Computed values

Compound  Theory  Remark  Result
F-43m InP(110) covered by Fm-3m RbH(110), coincidence cell 2  r²SCAN+rVV10  -  work of separation 1.12 J/m²; shortest distance across 1.88 Å; interface dipole -3.32 eV
Fm-3m GeTe(100) covered by P6_3/mmc Mg(0001), coincidence cell 2  r²SCAN+rVV10  this method failed a lab check: work of separation  work of separation 0.843 J/m²